DFT results

cyclo[CH(SiI)CHCHCHCH] adsorbed on Ni/Si-terminated NiSi(010) (axes b < a < c) / rev-vdW-DF2 / maximum C–C bond distance in the adsorbate 1.55 Å